{"compound": "BaZnOTe", "space_group": "P3m1", "method": "PET-MAD-S 1.6 (machine-learned potential)", "remark": "without LO-TO splitting", "highest-frequency Γ mode without LO–TO splitting [cm^-1]": 517}
{"compound": "AuCdAlTe3", "space_group": "#8", "method": "GAM", "remark": "without LO-TO splitting", "highest-frequency Γ mode without LO–TO splitting [cm^-1]": 292}
{"compound": "Y2PdN2", "space_group": "I4/mmm", "method": "GGA-PBEsol", "remark": "without LO-TO splitting", "highest-frequency Γ mode without LO–TO splitting [cm^-1]": 601}
{"compound": "SrAuGaN", "space_group": "#129", "method": "GGA-PBEsol", "remark": "without LO-TO splitting", "highest-frequency Γ mode without LO–TO splitting [cm^-1]": 740}
{"compound": "Mg3Zn2Ag3", "space_group": "P-62m", "method": "GGA-PBEsol", "remark": "without LO-TO splitting", "highest-frequency Γ mode without LO–TO splitting [cm^-1]": 271}
{"compound": "ordered KMg0.5Zn0.5As", "space_group": "#115", "method": "PET-OMAD-S (machine-learned potential)", "remark": "without LO-TO splitting", "highest-frequency Γ mode without LO–TO splitting [cm^-1]": 287}
{"compound": "TiMo2Sb", "space_group": "#131", "method": "SevenNet-0 (machine-learned potential)", "remark": "without LO-TO splitting", "highest-frequency Γ mode without LO–TO splitting [cm^-1]": 318}
{"compound": "Pt2NiCuAl2", "space_group": "#160", "system": "shear strain of +4.5% between the [1-100] and [11-20] directions", "method": "GGA-PBEsol", "remark": "without LO-TO splitting", "highest-frequency Γ mode without LO–TO splitting [cm^-1]": 330}
{"compound": "BeAgAuGeS4", "space_group": "#82", "method": "SG4", "remark": "without LO-TO splitting", "highest-frequency Γ mode without LO–TO splitting [cm^-1]": 565}
{"compound": "AuAlTe2", "space_group": "I-42d", "method": "SOGGA", "remark": "without LO-TO splitting", "highest-frequency Γ mode without LO–TO splitting [cm^-1]": 312}
{"compound": "SrNiP", "space_group": "P-6m2", "system": "on the lattice of SrPtP", "method": "MACE-MPA-0 (machine-learned potential)", "remark": "without LO-TO splitting", "highest-frequency Γ mode without LO–TO splitting [cm^-1]": 212}
{"compound": "B2PSb", "space_group": "R3m", "system": "+1.5% biaxial strain in the (0001) plane", "method": "GGA-PBEsol", "remark": "without LO-TO splitting", "highest-frequency Γ mode without LO–TO splitting [cm^-1]": 755}
{"compound": "PbLaAgSeTe2", "space_group": "#63", "method": "HSE", "remark": "without LO-TO splitting", "highest-frequency Γ mode without LO–TO splitting [cm^-1]": 149}
{"compound": "BaNi3Ag2", "space_group": "#191", "method": "r²SCAN", "remark": "without LO-TO splitting", "highest-frequency Γ mode without LO–TO splitting [cm^-1]": 236}
{"compound": "O", "space_group": "#63", "method": "vdW-DF-cx", "remark": "without LO-TO splitting", "highest-frequency Γ mode without LO–TO splitting [cm^-1]": 1523}
{"compound": "AlB2-type HfB2", "space_group": "#191", "system": "uniaxial strain ε = -1% along [1-100]", "method": "r²SCAN", "remark": "without LO-TO splitting", "highest-frequency Γ mode without LO–TO splitting [cm^-1]": 846}
{"compound": "Zn2Pb2SnS5", "space_group": "#160", "method": "PET-OMat-S+D3(BJ) (machine-learned potential)", "remark": "without LO-TO splitting", "highest-frequency Γ mode without LO–TO splitting [cm^-1]": 269}
{"compound": "BaAu2SiSe4", "space_group": "#23", "method": "r²SCAN", "remark": "without LO-TO splitting", "highest-frequency Γ mode without LO–TO splitting [cm^-1]": 410}
{"compound": "AuCuIn2Se4", "space_group": "#82", "method": "r²SCAN", "remark": "without LO-TO splitting", "highest-frequency Γ mode without LO–TO splitting [cm^-1]": 211}
{"compound": "MgHf3N4", "space_group": "#221", "method": "PET-OMAD-S (machine-learned potential)", "remark": "without LO-TO splitting", "highest-frequency Γ mode without LO–TO splitting [cm^-1]": 538}
{"compound": "ordered Cd0.25Zn0.75S0.25Se0.75", "space_group": "#156", "method": "GGA-PBEsol", "remark": "without LO-TO splitting", "highest-frequency Γ mode without LO–TO splitting [cm^-1]": 312}
{"compound": "TiOs2Sn", "space_group": "#225", "method": "HISS", "remark": "without LO-TO splitting", "highest-frequency Γ mode without LO–TO splitting [cm^-1]": 255}
{"compound": "Ca6ZrSe8", "space_group": "Fm-3m", "system": "at 4 GPa", "method": "GGA-PBEsol", "remark": "without LO-TO splitting", "highest-frequency Γ mode without LO–TO splitting [cm^-1]": 283}
{"compound": "ordered In0.2Ga0.6Al0.2As", "space_group": "#160", "method": "GGA-PBEsol", "remark": "without LO-TO splitting", "highest-frequency Γ mode without LO–TO splitting [cm^-1]": 363}